Computed values

Task: estimate the r2SCAN+D4 result for (SeCl3)(SO3Cl) in P-3, no. 147.
Answer: cell volume per atom 22 Å3/atom

Task: estimate the r2SCAN+U result for AgPdCrF6 in F-43m, no. 216.
Answer: net magnetization 0.6 μ_B/atom